Calculated properties

At the PBE level, Ni2OTe in P3m1 (on the lattice of Mn2OTe) shows a mean nearest-neighbour distance of 2.084 Å and an average distance from the Ni site to the atoms in its nearest-neighbour shell of 2.036 Å.

According to LDA, Li2N2S3O3 in #5 (under uniaxial strain of +2% in the [100] direction, other dimensions fixed) has a mean nearest-neighbour distance of 1.529 Å, a smallest first-neighbour distance of lithium of 1.988 Å and a first-shell Li bond distance (max.) of 2.277 Å.